| Crystal | Case | Theory | Remark | Result |
|---|---|---|---|---|
| metathesis reaction SnCl₂ + SiH₂Cl₂ → SnHCl + SiHCl₃ in the gas phase | - | transition-state theory with Eckart tunneling on PW6B95-D3(BJ)//ωB97X-D3(BJ) | not checked against measurements | log₁₀ of the rate coefficient in cm³ molecule⁻¹ s⁻¹ at 100 °C in the high-pressure limit -22.9; log₁₀ of the rate coefficient in cm³ molecule⁻¹ s⁻¹ at 200 °C in the high-pressure limit -21.2; log₁₀ of the rate coefficient in cm³ molecule⁻¹ s⁻¹ at 300 °C in the high-pressure limit -20.1; log₁₀ of the rate coefficient in cm³ molecule⁻¹ s⁻¹ at 400 °C in the high-pressure limit -19.3 |
| gas-phase reaction MoO2(acac)2 + C6H5OH → MoO(OC6H5)(acac)2(OH) | second reactant: a molecular model of a phenolic hydroxyl; surface modeled: an oxidised carbon mask, or a resist; acac: acetylacetonate | transition-state theory with Eckart tunneling on r2SCAN-D4//ωB97X-D3(BJ) | not checked against measurements | log₁₀ of the rate coefficient in cm³ molecule⁻¹ s⁻¹ at 100 °C in the high-pressure limit -25.4; log₁₀ of the rate coefficient in cm³ molecule⁻¹ s⁻¹ at 200 °C in the high-pressure limit -23.7; log₁₀ of the rate coefficient in cm³ molecule⁻¹ s⁻¹ at 300 °C in the high-pressure limit -22.5; log₁₀ of the rate coefficient in cm³ molecule⁻¹ s⁻¹ at 400 °C in the high-pressure limit -21.7 |
| gas-phase protolysis MoHCp(CO)3 + HI → MoHI(CO)3 + CpH | - | transition-state theory with Eckart tunneling on PBE0-D3(BJ)//ωB97X-D3(BJ) | the same calculation in ωB97M-V missed its lab check on rates | log₁₀ of the rate coefficient in cm³ molecule⁻¹ s⁻¹ at 100 °C in the high-pressure limit -31.6; log₁₀ of the rate coefficient in cm³ molecule⁻¹ s⁻¹ at 200 °C in the high-pressure limit -27.8; log₁₀ of the rate coefficient in cm³ molecule⁻¹ s⁻¹ at 300 °C in the high-pressure limit -25.3; log₁₀ of the rate coefficient in cm³ molecule⁻¹ s⁻¹ at 400 °C in the high-pressure limit -23.5 |
| protolytic elimination of HCl from SiCl(CH₃)₃ + CH₃SH to form Si(CH₃)₃(SCH₃) in the gas phase | - | transition-state theory with Eckart tunneling on PBE0-D3(BJ)//ωB97X-D3(BJ) | the same calculation in ωB97M-V missed its lab check on rates | log₁₀ of the rate coefficient in cm³ molecule⁻¹ s⁻¹ at 100 °C in the high-pressure limit -32.9; log₁₀ of the rate coefficient in cm³ molecule⁻¹ s⁻¹ at 200 °C in the high-pressure limit -29.1; log₁₀ of the rate coefficient in cm³ molecule⁻¹ s⁻¹ at 300 °C in the high-pressure limit -26.5; log₁₀ of the rate coefficient in cm³ molecule⁻¹ s⁻¹ at 400 °C in the high-pressure limit -24.7 |
| gas-phase ligand exchange Ir(Me-amd)(CO)2 + Al(CH3)3 → Ir(CH3)(CO)2 + Al(Me-amd)(CH3)2 | Me-amd: N,N'-dimethylacetamidinate | transition-state theory with Eckart tunneling on r2SCAN-D4//ωB97X-D3(BJ) | not checked against measurements; one step's saddle wasn't found in DFT; overstated, as the saddle lies below the reactants; the pair may be trapped as a complex | log₁₀ of the rate coefficient in cm³ molecule⁻¹ s⁻¹ at 100 °C in the high-pressure limit -13.4; log₁₀ of the rate coefficient in cm³ molecule⁻¹ s⁻¹ at 200 °C in the high-pressure limit -13.8; log₁₀ of the rate coefficient in cm³ molecule⁻¹ s⁻¹ at 300 °C in the high-pressure limit -14.2; log₁₀ of the rate coefficient in cm³ molecule⁻¹ s⁻¹ at 400 °C in the high-pressure limit -14.4 |
| reaction CpIn(g) + N₂H₄(g) → In(NH₂NH)(g) + C5H6(g) | - | transition-state theory with Eckart tunneling on CCSD(T)//ωB97X-D3(BJ) | the same calculation in ωB97M-V missed its lab check on rates; its basis overbinds saddles with such heavy atoms, so the barrier is probably too low | log₁₀ of the rate coefficient in cm³ molecule⁻¹ s⁻¹ at 100 °C in the high-pressure limit -29.1; log₁₀ of the rate coefficient in cm³ molecule⁻¹ s⁻¹ at 200 °C in the high-pressure limit -25.7; log₁₀ of the rate coefficient in cm³ molecule⁻¹ s⁻¹ at 300 °C in the high-pressure limit -23.6; log₁₀ of the rate coefficient in cm³ molecule⁻¹ s⁻¹ at 400 °C in the high-pressure limit -22.0 |
| protolytic elimination of HCl from ZrCl₄ + CH₃SH to form Zr(CH₃S)Cl₃ in the gas phase | - | transition-state theory with Eckart tunneling on ωB97M-V//ωB97X-D3(BJ) | this method missed its lab check on rates | log₁₀ of the rate coefficient in cm³ molecule⁻¹ s⁻¹ at 100 °C in the high-pressure limit -22.4; log₁₀ of the rate coefficient in cm³ molecule⁻¹ s⁻¹ at 200 °C in the high-pressure limit -20.5; log₁₀ of the rate coefficient in cm³ molecule⁻¹ s⁻¹ at 300 °C in the high-pressure limit -19.3; log₁₀ of the rate coefficient in cm³ molecule⁻¹ s⁻¹ at 400 °C in the high-pressure limit -18.4 |
| protolytic elimination of CH₄ from In(CH₃)₂I + HI to form In(CH₃)I₂ in the gas phase | - | transition-state theory with Eckart tunneling on ωB97M-V//ωB97X-D3(BJ) | this method missed its lab check on rates | log₁₀ of the rate coefficient in cm³ molecule⁻¹ s⁻¹ at 100 °C in the high-pressure limit -18.9; log₁₀ of the rate coefficient in cm³ molecule⁻¹ s⁻¹ at 200 °C in the high-pressure limit -17.7; log₁₀ of the rate coefficient in cm³ molecule⁻¹ s⁻¹ at 300 °C in the high-pressure limit -16.9; log₁₀ of the rate coefficient in cm³ molecule⁻¹ s⁻¹ at 400 °C in the high-pressure limit -16.3 |
| gas-phase oxidative-addition pathway from RhH(CO)₃ + PH₃ to RhH₂(PH₂)(CO)₃ | - | transition-state theory with Eckart tunneling on PBE0-D3(BJ)//ωB97X-D3(BJ) | the same calculation in ωB97M-V missed its lab check on rates; may be far slower at low pressure | log₁₀ of the rate coefficient in cm³ molecule⁻¹ s⁻¹ at 100 °C in the high-pressure limit -13.9; log₁₀ of the rate coefficient in cm³ molecule⁻¹ s⁻¹ at 200 °C in the high-pressure limit -13.8; log₁₀ of the rate coefficient in cm³ molecule⁻¹ s⁻¹ at 300 °C in the high-pressure limit -13.7; log₁₀ of the rate coefficient in cm³ molecule⁻¹ s⁻¹ at 400 °C in the high-pressure limit -13.7 |
| gas-phase ligand exchange PtH(MeCp)(CH3)2 + BH3 → PtH2(MeCp)(CH3) + BH2CH3 | - | transition-state theory with Eckart tunneling on ωB97M-V//ωB97X-D3(BJ) | not checked against measurements; a lower saddle may exist | log₁₀ of the rate coefficient in cm³ molecule⁻¹ s⁻¹ at 100 °C in the high-pressure limit -23.7; log₁₀ of the rate coefficient in cm³ molecule⁻¹ s⁻¹ at 200 °C in the high-pressure limit -21.6; log₁₀ of the rate coefficient in cm³ molecule⁻¹ s⁻¹ at 300 °C in the high-pressure limit -20.1; log₁₀ of the rate coefficient in cm³ molecule⁻¹ s⁻¹ at 400 °C in the high-pressure limit -19.1 |
| gas-phase protolysis Nb((CH3)3CN)(N(CH3)2)3 + CH3OH → Nb((CH3)3CN)(N(CH3)2)2(CH3O) + HN(CH3)2 | - | transition-state theory with Eckart tunneling on r2SCAN-D4//ωB97X-D3(BJ) | the same calculation in ωB97M-V missed its lab check on rates; overstated, as the saddle lies below the reactants | log₁₀ of the rate coefficient in cm³ molecule⁻¹ s⁻¹ at 100 °C in the high-pressure limit -10.9; log₁₀ of the rate coefficient in cm³ molecule⁻¹ s⁻¹ at 200 °C in the high-pressure limit -11.8; log₁₀ of the rate coefficient in cm³ molecule⁻¹ s⁻¹ at 300 °C in the high-pressure limit -12.2; log₁₀ of the rate coefficient in cm³ molecule⁻¹ s⁻¹ at 400 °C in the high-pressure limit -12.6 |
| protolytic elimination of HF from AlFI₂ + HI to form AlI₃ in the gas phase | - | transition-state theory with Eckart tunneling on r2SCAN-D4//ωB97X-D3(BJ) | the same calculation in ωB97M-V missed its lab check on rates | log₁₀ of the rate coefficient in cm³ molecule⁻¹ s⁻¹ at 100 °C in the high-pressure limit -15.5; log₁₀ of the rate coefficient in cm³ molecule⁻¹ s⁻¹ at 200 °C in the high-pressure limit -14.4; log₁₀ of the rate coefficient in cm³ molecule⁻¹ s⁻¹ at 300 °C in the high-pressure limit -13.8; log₁₀ of the rate coefficient in cm³ molecule⁻¹ s⁻¹ at 400 °C in the high-pressure limit -13.5 |
| gas-phase oxidative-addition pathway from RuCl₂(CO)₂ + H₂O to RuH(OH)Cl₂(CO)₂ | - | transition-state theory with Eckart tunneling on ωB97M-V//ωB97X-D3(BJ) | this method missed its lab check on rates; may be far slower at low pressure; the pair may be trapped as a complex | log₁₀ of the rate coefficient in cm³ molecule⁻¹ s⁻¹ at 100 °C in the high-pressure limit -31.3; log₁₀ of the rate coefficient in cm³ molecule⁻¹ s⁻¹ at 200 °C in the high-pressure limit -27.6; log₁₀ of the rate coefficient in cm³ molecule⁻¹ s⁻¹ at 300 °C in the high-pressure limit -25.0; log₁₀ of the rate coefficient in cm³ molecule⁻¹ s⁻¹ at 400 °C in the high-pressure limit -23.2 |
| protolytic elimination of HF from GaHF₂ + H₂ to form GaH₂F in the gas phase | - | transition-state theory with Eckart tunneling on ωB97M-V//ωB97X-D3(BJ) | this method missed its lab check on rates | log₁₀ of the rate coefficient in cm³ molecule⁻¹ s⁻¹ at 100 °C in the high-pressure limit -26.1; log₁₀ of the rate coefficient in cm³ molecule⁻¹ s⁻¹ at 200 °C in the high-pressure limit -23.1; log₁₀ of the rate coefficient in cm³ molecule⁻¹ s⁻¹ at 300 °C in the high-pressure limit -21.1; log₁₀ of the rate coefficient in cm³ molecule⁻¹ s⁻¹ at 400 °C in the high-pressure limit -19.7 |
| metathesis reaction TaH₂Cl₃ + SiH₄ → TaH₃Cl₂ + SiH₃Cl in the gas phase | - | transition-state theory with Eckart tunneling on ωB97M-V//ωB97X-D3(BJ) | not checked against measurements | log₁₀ of the rate coefficient in cm³ molecule⁻¹ s⁻¹ at 100 °C in the high-pressure limit -24.5; log₁₀ of the rate coefficient in cm³ molecule⁻¹ s⁻¹ at 200 °C in the high-pressure limit -22.1; log₁₀ of the rate coefficient in cm³ molecule⁻¹ s⁻¹ at 300 °C in the high-pressure limit -20.6; log₁₀ of the rate coefficient in cm³ molecule⁻¹ s⁻¹ at 400 °C in the high-pressure limit -19.4 |
| gas-phase reaction of NbI₅ with (CH₃)₂NNH₂ to form Nb(CH₃N(CH₃)NH)I4 by proton transfer and HI elimination | - | transition-state theory with Eckart tunneling on ωB97M-V//ωB97X-D3(BJ) | this method missed its lab check on rates; part of the path wasn't followed, so the barrier may be higher; overstated, as the saddle lies below the reactants | log₁₀ of the rate coefficient in cm³ molecule⁻¹ s⁻¹ at 100 °C in the high-pressure limit -15.4; log₁₀ of the rate coefficient in cm³ molecule⁻¹ s⁻¹ at 200 °C in the high-pressure limit -15.6; log₁₀ of the rate coefficient in cm³ molecule⁻¹ s⁻¹ at 300 °C in the high-pressure limit -15.7; log₁₀ of the rate coefficient in cm³ molecule⁻¹ s⁻¹ at 400 °C in the high-pressure limit -15.7 |
| gas-phase addition of SiH₂Cl₂ to Ta((CH₃)₃CN)(N(CH₃)₂)3 giving Ta(SiH₂ClNC(CH₃)₃)(N(CH₃)₂)3Cl | - | transition-state theory with Eckart tunneling on ωB97M-V//ωB97X-D3(BJ) | not checked against measurements; overstated, as the saddle lies below the reactants; may be far slower at low pressure | log₁₀ of the rate coefficient in cm³ molecule⁻¹ s⁻¹ at 100 °C in the high-pressure limit -16.7; log₁₀ of the rate coefficient in cm³ molecule⁻¹ s⁻¹ at 200 °C in the high-pressure limit -16.7; log₁₀ of the rate coefficient in cm³ molecule⁻¹ s⁻¹ at 300 °C in the high-pressure limit -16.6; log₁₀ of the rate coefficient in cm³ molecule⁻¹ s⁻¹ at 400 °C in the high-pressure limit -16.5 |
| gas-phase oxidative-addition pathway from Rh(CH₂CHCH₂)(CO)₂ + N₂H₄ to Rh(CH₂CHCH₂)(NH₂)₂(CO)₂ | - | transition-state theory with Eckart tunneling on PBE0-D3(BJ)//ωB97X-D3(BJ) | the same calculation in ωB97M-V missed its lab check on rates; spin-contaminated; may be far slower at low pressure | log₁₀ of the rate coefficient in cm³ molecule⁻¹ s⁻¹ at 100 °C in the high-pressure limit -41.8; log₁₀ of the rate coefficient in cm³ molecule⁻¹ s⁻¹ at 200 °C in the high-pressure limit -36.0; log₁₀ of the rate coefficient in cm³ molecule⁻¹ s⁻¹ at 300 °C in the high-pressure limit -32.2; log₁₀ of the rate coefficient in cm³ molecule⁻¹ s⁻¹ at 400 °C in the high-pressure limit -29.4 |
| the gas-phase ligand exchange TiF4 + GeH4 → TiHF3 + GeH3F | - | transition-state theory with Eckart tunneling on r2SCAN-D4//ωB97X-D3(BJ) | not checked against measurements | log₁₀ of the rate coefficient in cm³ molecule⁻¹ s⁻¹ at 100 °C in the high-pressure limit -31.5; log₁₀ of the rate coefficient in cm³ molecule⁻¹ s⁻¹ at 200 °C in the high-pressure limit -27.4; log₁₀ of the rate coefficient in cm³ molecule⁻¹ s⁻¹ at 300 °C in the high-pressure limit -24.7; log₁₀ of the rate coefficient in cm³ molecule⁻¹ s⁻¹ at 400 °C in the high-pressure limit -22.8 |
| gas-phase oxidative-addition pathway from Rh(CH₂CHCH₂)(CO) + N₂H₄ to Rh(CH₂CHCH₂)(NH₂)₂(CO) | - | transition-state theory with Eckart tunneling on PBE0-D3(BJ)//ωB97X-D3(BJ) | the same calculation in ωB97M-V missed its lab check on rates; spin-contaminated; may be far slower at low pressure | log₁₀ of the rate coefficient in cm³ molecule⁻¹ s⁻¹ at 100 °C in the high-pressure limit -23.7; log₁₀ of the rate coefficient in cm³ molecule⁻¹ s⁻¹ at 200 °C in the high-pressure limit -21.8; log₁₀ of the rate coefficient in cm³ molecule⁻¹ s⁻¹ at 300 °C in the high-pressure limit -20.4; log₁₀ of the rate coefficient in cm³ molecule⁻¹ s⁻¹ at 400 °C in the high-pressure limit -19.5 |
| gas-phase protolysis PtH(CH3)2Cp + H2 → PtH2(CH3)Cp + CH4 | - | transition-state theory with Eckart tunneling on PW6B95-D3(BJ)//ωB97X-D3(BJ) | the same calculation in ωB97M-V missed its lab check on rates; part of the path wasn't followed, so the barrier may be higher | log₁₀ of the rate coefficient in cm³ molecule⁻¹ s⁻¹ at 100 °C in the high-pressure limit -39.6; log₁₀ of the rate coefficient in cm³ molecule⁻¹ s⁻¹ at 200 °C in the high-pressure limit -33.8; log₁₀ of the rate coefficient in cm³ molecule⁻¹ s⁻¹ at 300 °C in the high-pressure limit -30.0; log₁₀ of the rate coefficient in cm³ molecule⁻¹ s⁻¹ at 400 °C in the high-pressure limit -27.3 |
| the gas-phase reaction MoH2Cp2 + Si(NH2)(OSiH3)3 → MoH(NH2)Cp2 + SiH(OSiH3)3 | second reactant: a molecular model of an amino group on oxide; surface modeled: silicon oxynitride | transition-state theory with Eckart tunneling on ωB97M-V//ωB97X-D3(BJ) | not checked against measurements; part of the path wasn't followed, so the barrier may be higher | log₁₀ of the rate coefficient in cm³ molecule⁻¹ s⁻¹ at 100 °C in the high-pressure limit -44.7; log₁₀ of the rate coefficient in cm³ molecule⁻¹ s⁻¹ at 200 °C in the high-pressure limit -39.1; log₁₀ of the rate coefficient in cm³ molecule⁻¹ s⁻¹ at 300 °C in the high-pressure limit -35.4; log₁₀ of the rate coefficient in cm³ molecule⁻¹ s⁻¹ at 400 °C in the high-pressure limit -32.8 |
| gas-phase abstraction Rh(MeCp)(chd) + Br → Rh(cyclo[CH2CHCHCHCHCH])(MeCp) + HBr | chd: 1,3-cyclohexadiene | transition-state theory with Eckart tunneling on PW6B95-D3(BJ)//ωB97X-D3(BJ) | not checked against measurements; overstated, as the saddle lies below the reactants | log₁₀ of the rate coefficient in cm³ molecule⁻¹ s⁻¹ at 100 °C in the high-pressure limit -9.6; log₁₀ of the rate coefficient in cm³ molecule⁻¹ s⁻¹ at 200 °C in the high-pressure limit -9.7; log₁₀ of the rate coefficient in cm³ molecule⁻¹ s⁻¹ at 300 °C in the high-pressure limit -9.9; log₁₀ of the rate coefficient in cm³ molecule⁻¹ s⁻¹ at 400 °C in the high-pressure limit -10.1 |
| metathesis reaction Nb(CH₃O)₅(g) + SiH₃N(CH₃)₂(g) → Nb(N(CH₃)₂)(CH₃O)₄(g) + SiH₃OCH₃(g) | - | transition-state theory with Eckart tunneling on r2SCAN-D4//ωB97X-D3(BJ) | not checked against measurements; overstated, as the saddle lies below the reactants | log₁₀ of the rate coefficient in cm³ molecule⁻¹ s⁻¹ at 100 °C in the high-pressure limit -16.9; log₁₀ of the rate coefficient in cm³ molecule⁻¹ s⁻¹ at 200 °C in the high-pressure limit -16.8; log₁₀ of the rate coefficient in cm³ molecule⁻¹ s⁻¹ at 300 °C in the high-pressure limit -16.8; log₁₀ of the rate coefficient in cm³ molecule⁻¹ s⁻¹ at 400 °C in the high-pressure limit -16.7 |
| protolytic elimination of HF from SiHF₃ + H₂ to form SiH₂F₂ in the gas phase | - | transition-state theory with Eckart tunneling on r2SCAN-D4//ωB97X-D3(BJ) | the same calculation in ωB97M-V missed its lab check on rates | log₁₀ of the rate coefficient in cm³ molecule⁻¹ s⁻¹ at 100 °C in the high-pressure limit -45.6; log₁₀ of the rate coefficient in cm³ molecule⁻¹ s⁻¹ at 200 °C in the high-pressure limit -38.4; log₁₀ of the rate coefficient in cm³ molecule⁻¹ s⁻¹ at 300 °C in the high-pressure limit -33.7; log₁₀ of the rate coefficient in cm³ molecule⁻¹ s⁻¹ at 400 °C in the high-pressure limit -30.4 |
| gas-phase protolysis Ni(CH2CHCH2)Cp + PH3 → Ni(PH2)Cp + CH3CHCH2 | - | transition-state theory with Eckart tunneling on PBE0-D3(BJ)//ωB97X-D3(BJ) | the same calculation in ωB97M-V missed its lab check on rates; needs a change of spin, so may be far slower | log10 of the high-pressure-limit rate constant (cm³ molecule⁻¹ s⁻¹) for the singlet pathway at 100 °C -20.6; log10 of the high-pressure-limit rate constant (cm³ molecule⁻¹ s⁻¹) for the singlet pathway at 200 °C -19.2; log10 of the high-pressure-limit rate constant (cm³ molecule⁻¹ s⁻¹) for the singlet pathway at 300 °C -18.2; log10 of the high-pressure-limit rate constant (cm³ molecule⁻¹ s⁻¹) for the singlet pathway at 400 °C -17.5 |
| gas-phase protolysis TiCpCl3 + N2H4 → Ti(NH2NH)Cl3 + CpH | - | transition-state theory with Eckart tunneling on PW6B95-D3(BJ)//ωB97X-D3(BJ) | the same calculation in ωB97M-V missed its lab check on rates | log₁₀ of the rate coefficient in cm³ molecule⁻¹ s⁻¹ at 100 °C in the high-pressure limit -28.8; log₁₀ of the rate coefficient in cm³ molecule⁻¹ s⁻¹ at 200 °C in the high-pressure limit -26.1; log₁₀ of the rate coefficient in cm³ molecule⁻¹ s⁻¹ at 300 °C in the high-pressure limit -24.3; log₁₀ of the rate coefficient in cm³ molecule⁻¹ s⁻¹ at 400 °C in the high-pressure limit -22.9 |
| metathesis reaction SiH₂ClCH₂CH₃ + Zn(C₂H₅)₂ → SiH₂(CH₂CH₃)₂ + Zn(C₂H₅)Cl in the gas phase | - | transition-state theory with Eckart tunneling on PBE0-D3(BJ)//ωB97X-D3(BJ) | not checked against measurements | log₁₀ of the rate coefficient in cm³ molecule⁻¹ s⁻¹ at 100 °C in the high-pressure limit -28.0; log₁₀ of the rate coefficient in cm³ molecule⁻¹ s⁻¹ at 200 °C in the high-pressure limit -25.5; log₁₀ of the rate coefficient in cm³ molecule⁻¹ s⁻¹ at 300 °C in the high-pressure limit -23.8; log₁₀ of the rate coefficient in cm³ molecule⁻¹ s⁻¹ at 400 °C in the high-pressure limit -22.6 |
| gas-phase reaction between RuOF₄ and HF yielding the addition product Ru(OH)F₅ | - | transition-state theory with Eckart tunneling on PW6B95-D3(BJ)//ωB97X-D3(BJ) | not checked against measurements; spin-contaminated; needs a change of spin, so may be far slower; another path, which needs no crossing of spins, may set the rate; may be far slower at low pressure | log10 of the triplet-channel high-pressure limiting rate coefficient in cm³ molecule⁻¹ s⁻¹ at 100 °C -29.8; log10 of the triplet-channel high-pressure limiting rate coefficient in cm³ molecule⁻¹ s⁻¹ at 200 °C -26.0; log10 of the triplet-channel high-pressure limiting rate coefficient in cm³ molecule⁻¹ s⁻¹ at 300 °C -23.6; log10 of the triplet-channel high-pressure limiting rate coefficient in cm³ molecule⁻¹ s⁻¹ at 400 °C -21.8 |
| the gas-phase ligand exchange Rh(Me-amd)(CO)2 + AlCl3 → RhCl(CO)2 + Al(Me-amd)Cl2 | Me-amd: N,N'-dimethylacetamidinate | transition-state theory with Eckart tunneling on ωB97M-V//ωB97X-D3(BJ) | not checked against measurements; in ωB97M-V at 300 °C it's limited by collisions, so only an upper bound; overstated, as the saddle lies below the reactants; the pair may be trapped as a complex | log₁₀ of the rate coefficient in cm³ molecule⁻¹ s⁻¹ at 100 °C in the high-pressure limit -9.6; log₁₀ of the rate coefficient in cm³ molecule⁻¹ s⁻¹ at 200 °C in the high-pressure limit -9.6; log₁₀ of the rate coefficient in cm³ molecule⁻¹ s⁻¹ at 300 °C in the high-pressure limit -9.5; log₁₀ of the rate coefficient in cm³ molecule⁻¹ s⁻¹ at 400 °C in the high-pressure limit -9.5 |
| the gas-phase ligand exchange Mo(N(CH3)2)4 + SiH2I2 → Mo(N(CH3)2)3I + SiH2IN(CH3)2 | - | transition-state theory with Eckart tunneling on PW6B95-D3(BJ)//ωB97X-D3(BJ) | not checked against measurements; part of the path wasn't followed, so the barrier may be higher; one step's saddle wasn't found in DFT; overstated, as the saddle lies below the reactants | log₁₀ of the rate coefficient in cm³ molecule⁻¹ s⁻¹ at 100 °C in the high-pressure limit -18.1; log₁₀ of the rate coefficient in cm³ molecule⁻¹ s⁻¹ at 200 °C in the high-pressure limit -17.9; log₁₀ of the rate coefficient in cm³ molecule⁻¹ s⁻¹ at 300 °C in the high-pressure limit -17.7; log₁₀ of the rate coefficient in cm³ molecule⁻¹ s⁻¹ at 400 °C in the high-pressure limit -17.5 |
| metathesis reaction CrO₂Cl₂ + SiH(CH₃)₃ → CrH(O)₂Cl + SiCl(CH₃)₃ in the gas phase | - | transition-state theory with Eckart tunneling on CCSD(T)//ωB97X-D3(BJ) | not checked against measurements; its basis overbinds saddles with such heavy atoms, so the barrier is probably too low | log₁₀ of the rate coefficient in cm³ molecule⁻¹ s⁻¹ at 100 °C in the high-pressure limit -24.0; log₁₀ of the rate coefficient in cm³ molecule⁻¹ s⁻¹ at 200 °C in the high-pressure limit -22.1; log₁₀ of the rate coefficient in cm³ molecule⁻¹ s⁻¹ at 300 °C in the high-pressure limit -20.8; log₁₀ of the rate coefficient in cm³ molecule⁻¹ s⁻¹ at 400 °C in the high-pressure limit -19.9 |